At the LDA (Quantum ESPRESSO, on a learned potential's structure, grain ang: 16, mesh ang: 48) level, Rh Σ3(111) GB + H (interstitial, site 1) shows a segregation energy per defect of -0.0257 eV and a boundary energy of 0.0409 J/m².

At the PET-MAD (a learned potential) level, the interfacial As hop in entry 27 (rough Si(001)/SiO2, path Si(0)-Si(+2)-O, r(Si-Si) = 2.45 Å, θ(Si-O-Si) = 142°) shows a formation energy relative to the atom in crystalline Si of 1.27 eV and a migration barrier of 1.98 eV.

At the DFT-r2SCAN level, a Σ5(310) grain boundary in Cu with its tight atom taken out shows a segregation energy per defect of -0.452 eV, a boundary energy of 1.54 J/m², an excess volume of 0.461 Å and a specific resistance of 0.1644 fΩ m².

According to PET-MAD (a learned potential, unrelaxed), the Sb dopant occupying void site 2, surrounded by 4 Zr and 5 Si atoms, in the film of amorphous-Zr0.50Si0.50-on-Si contact sample 2 has a segregation energy from the bulk of 1.89 eV.

According to kinetic Monte Carlo on BEEF-vdW (VASP), oxygen adsorbed on a single atomic layer of ruthenium on platinum (111) after a dose of 8 langmuir of O2 at 350 kelvin has an oxygen coverage of 0.63 ML.

At the PET-MAD (a learned potential) level, a Σ13(510) grain boundary in copper with interstitial sulfur at site 1 and the host atoms at the roomy site and the compressed site removed shows a segregation energy per defect of -0.756 eV and an excess volume of 1.00 Å.

According to HSE06 + SOC, As replacing Ge at site 5 of an amorphous Ti0.33(Si,Ge)0.67 film in contact with Si0.5Ge0.5 (sample 2, coordination: 5 Ti, 1 Ge, 1 Si) has a segregation energy from the bulk of -1.18 eV and a shift of the electron barrier of -0.0177 eV.

According to PET-MAD (a learned potential), Ga migration in charge state +1 along Si³⁺-O-Si⁴⁺ at the Si(110)/SiO2 interface under -1.2% strain (model A, across site 1, Si-O-Si angle 125°) has an energy change in the hop of 0.403 eV and a migration barrier of 0.617 eV.

According to HSE06 + SOC, the selenium dopant replacing silicon at film site 10, next to 5 Ti and 4 Si atoms, in sample 24 of an amorphous Ti0.50Si0.50 contact to silicon has a segregation energy from the bulk of -1.49 eV and a shift of the electron barrier of -0.0366 eV.

At the OrbMol (a learned potential, on PBE0 structures) level, the insertion of CHCl into H3Ge-PH2 shows a binding energy of the complex of 159.25 kJ/mol, an insertion barrier of -104.07 kJ/mol and a reaction energy of -325.98 kJ/mol.

According to PET-MAD (a learned potential, unrelaxed), S for Si in the film (site 8, with 9 Ti and 2 Si as neighbours) at a contact of amorphous Ti0.62(Si,Ge)0.38 on Si0.5Ge0.5, sample 4 has a segregation energy from the bulk of -1.36 eV.

According to PET-MAD (a learned potential), a Σ3(111) grain boundary in Mo with O in hole 1 and O in hole 3 has a segregation energy per defect of -2.34 eV and an excess volume of 0.934 Å.

According to LDA (VASP), a Σ9(114) grain boundary in Co (structure 2) with F at interstitial sites 1 and 3 has a segregation energy per defect of -1.63 eV and a boundary energy of -0.833 J/m².

At the DFT-r2SCAN level, Ru (11-23) GB structure 2 with vacancies V_Ru (loose site) + V_Ru (tight site) shows a segregation energy per defect of -1.58 eV, a boundary energy of 3.50 J/m², an excess volume of 0.681 Å and a specific resistance of 0.8043 fΩ m².

At the PET-MAD (a learned potential) level, O/V(110) at -1% strain shows a O adsorption energy at 1/4 ML of -6.42 eV, a O adsorption energy from 1/4 to 1/2 ML of -5.64 eV, a O adsorption energy from 1/2 to 1 ML of -4.63 eV and a upright O vibration at 1/4 ML of 538 cm⁻¹.

At the PET-MAD (a learned potential) level, the Mo Σ17(334) GB with interstitial C at site 1 shows a segregation energy per defect of -1.53 eV, a boundary energy of 0.953 J/m² and an excess volume of 0.277 Å.